formula & symmetry & functional & bulk modulus B [GPa] \\
\hline
Sc1 Y2 Zn1 & P4/mmm & HSE06 hybrid DFT & 52 \\
Ga1 Sb1 Te3 & P21/m & MACE-MPA-0+D3(BJ) (machine-learned potential) & 32 \\
Ca1 Cu1 La1 Pt1 & Amm2 & DFT (PBEsol) & 63 \\
TiWSi2O8 & Imm2 & MACE-MPA-0 (machine-learned potential) & 232 \\
Al5 As3 N2 & Imm2 & PET-MAD-S 1.6 (machine-learned potential) & 105 \\
ordered ZrNbSn0.5Ge0.5 & Cmcm & DFT (PBEsol) & 144 \\
Ga1 Hf1 In1 Mg1 O6 & R3 & MACE-MPA-0 (machine-learned potential) & 160 \\
As3 Be4 Rb1 & P4/mmm & MACE-MPA-0+D3(BJ) (machine-learned potential) & 47 \\
K1 Sb3 Zn4 & P4/mmm & HSE06 hybrid DFT & 27 \\
Al1 La2 Lu1 O6 & R-3 & PET-OMat-S (machine-learned potential) & 155 \\
Al2Ge2O7 & C2/m & SevenNet-l3i5 (machine-learned potential) & 160 \\
B3As2N & Cmc21 & PET-OMAD-S (machine-learned potential) & 184 \\
GaAl4N2As3 & I-4m2 & PET-OMat-S (machine-learned potential) & 94 \\
ordered Rb0.5Li0.5I & Cmcm & DFT (PBEsol) & 13 \\
Ag1 F2 Na1 & P21/m & PET-MAD-S 1.6 (machine-learned potential) & 63 \\
Ag4Au2In & Cm & PET-OMAD-S (machine-learned potential) & 116 \\
K2NaBr3 & Immm & DFT (PBEsol) & 17 \\
Cs1 I1 N3 Rb1 & P4212 & PET-MAD-S 1.6 (machine-learned potential) & 16 \\
Hg4ZnSe2Te3 & R3m & GAM & 30 \\
Au4 P2 Sr1 & R-3m & HSE06 hybrid DFT & 80 \\
Hf1 In2 O6 Zn1 & R3 & DFT (PBEsol) & 162 \\
ordered In0.25Ga0.75Te0.5S0.5 & P3m1 & PET-OMat-S+D3(BJ) (machine-learned potential) & 26 \\
Cu2 Pt1 Ti1 & Cmcm & SevenNet-0 (machine-learned potential) & 134 \\
NiCuGa2 & I-4m2 & PET-OMat-S (machine-learned potential) & 122 \\